crystal; space group; case; method; density of states N(E) averaged over approximately EF ± 0.2 eV [states/eV per atom]
intermetallic NbRu3Ni2Al4(010); Amm2; film thickness 6.3 Å; HISS; 0.442